compound, space group, functional, result, observed
ordered Ge0.5Si0.5O2, "P321, trigonal", PBE, electron effective mass 0.57 m_e, -
B20 MnSi, "P2_13, cubic", PBE, density of states within about 0.2 eV of the Fermi level 0.606 states/eV per atom; spin polarisation near the Fermi level -54.51 %; largest spin moment on one atom 1.023 μB, "ordered moment = 0.4 μB (cubic B20, for Mn, helimagnetic ordered state)"
CaGe2, "Cmmm, orthorhombic", PBEsol, volume 22.6 Å³/atom, -
IrPtSi, "Pm, monoclinic", PBEsol, formation energy -0.50 eV/atom, -